First-principles data

HISS+SOC predicts that the (100) tetragonal AgZnAsO4 surface (I-4, tetragonal) (7.5-Å-thick slab) has an ionization potential of 8.30 eV.

HSE06 gives the (001) tetragonal protactinium(IV) chloride surface (I4_1/amd, tetragonal) (7.5-Å-thick slab) an ionization potential of 6.19 eV.

r2SCAN+SOC gives a (100) slab of orthorhombic cesium copper sulfide (CsCuS) (Cmcm, orthorhombic) (10.5-Å-thick slab) an ionization potential of 2.19 eV.

HISS predicts that the (001) monoclinic yttrium(III) oxide surface (C2/m, monoclinic) (5.6-Å-thick slab) has an ionization potential of 4.11 eV.

HSE06 predicts that the (010) monoclinic CaH2PbO2Br2 surface (Cm, monoclinic) (7.8-Å-thick slab) has an ionization potential of 6.59 eV.

PBEsol predicts that a (001) slab of monoclinic strontium yttrium copper selenide (SrYCuSe3) (P2_1/m, monoclinic) (8.7-Å-thick slab) has an ionization potential of 4.62 eV.

r2SCAN predicts that a (010) slab of monoclinic rubidium vanadium chloride (RbVCl6) (C2/m, monoclinic) (17.2-Å-thick slab) has an ionization potential of 7.51 eV.

PBEsol predicts that the (110) surface of vacancy-ordered double perovskite Rb2PdBr6 (Fm-3m) (7.3 Å film) has an ionization potential of 6.41 eV.

r2SCAN gives the (001) monoclinic iron(III) arsenate surface (11.0-Å-thick slab) (remark: not the ground state) an ionization potential of 6.72 eV.

HSE06@PBE predicts that a sheet of Janus SnSSe (P3m1) (1 layer) (remark: doubtful) has an ionization potential of 6.83 eV.

PBEsol predicts that the (010) surface of Hg3S2Te (Cc) (6.5 Å film) has an ionization potential of 5.29 eV.

vdW-DF predicts that the (001) calcium metagermanate perovskite surface (Pnma, orthorhombic) (10.5-Å-thick slab) has an ionization potential of 6.12 eV.

r2SCAN predicts that the (100) tetragonal LiCdPSe4 surface (I-4, tetragonal) (6.2-Å-thick slab) has an ionization potential of 6.24 eV.

LDA gives a (010) slab of orthorhombic rubidium beryllium chloride (RbBeCl3) (Cmc2_1, orthorhombic) (20.6-Å-thick slab) an ionization potential of 6.72 eV.

PBEsol gives the (11-20) surface of In2Al2PAs3 (P3m1) (8.2 Å film) an ionization potential of 5.30 eV.

HSE06 gives the (010) surface of CsVO3 (Pbcm) (6.1 Å film) an ionization potential of 6.99 eV.

HSE12s gives the (100) orthorhombic AlB2PAs2 surface (Imm2, orthorhombic) (5.3-Å-thick slab) an ionization potential of 5.75 eV.

PBEsol predicts that the (11-20) trigonal Al4N2PAs surface (P3m1, trigonal) (7.0-Å-thick slab) has an ionization potential of 5.10 eV.

HISS gives a (001) slab of monoclinic sodium gallium arsenide (NaGaAs) (C2/m, monoclinic) (21.3-Å-thick slab) an ionization potential of 3.11 eV.

rev-vdW-DF2 gives a two-dimensional structure of rhombohedral InSbSeTe2 (R-3m, rhombohedral) (1 monolayer) (remark: doubtful) an ionization potential of 5.55 eV.

TM predicts that the (001) surface of KInS (Cmcm) (9.0 Å film) has an ionization potential of 3.81 eV.

TPSS predicts that a two-dimensional structure of ZrSe2Cl2 has an ionization potential of 5.94 eV.

PBEsol predicts that the (11-20) surface of MgSc2MnO6 (R-3) (10.5 Å film) has an ionization potential of 5.40 eV.

r2SCAN+D3(BJ) predicts that a two-dimensional structure of monoclinic Pt2S3Se (Cm, monoclinic) (N = 2 layers) (remark: doubtful) has an ionization potential of 6.14 eV.

HISS+SOC predicts that a (100) slab of monoclinic scandium bismuth sulfide (ScBiS3) (P2_1/m, monoclinic) (6.1-Å-thick slab) has an ionization potential of 6.70 eV.

PBEsol predicts that the (110) surface of Mg2HfO4 (C2/m) (12.6 Å film) has an ionization potential of 5.62 eV.

HSE06 predicts that the (110) orthorhombic lead dichloride surface (3.6-Å-thick slab) has an ionization potential of 7.21 eV.

HISS predicts that a (010) slab of orthorhombic yttrium scandium nitride (Y2ScN3) (Immm, orthorhombic) (7.1-Å-thick slab) has an ionization potential of 4.04 eV.

HSE06@PBE predicts that the (10-10) surface of MgS (P63mc) (6.9 Å film) has an ionization potential of 7.36 eV.

r2SCAN+rVV10 gives the (110) monoclinic elemental silicon surface (C2/m, monoclinic) (10.8 Å slab, dangling bonds saturated with H) an ionization potential of 5.48 eV.

HSE06 predicts that a (010) slab of orthorhombic silver thallium sulfide (AgTlS) (Pnma, orthorhombic) (6.5-Å-thick slab) has an ionization potential of 5.35 eV.

HSE06@PBE gives a sheet of Sb2SeS2 an ionization potential of 5.46 eV.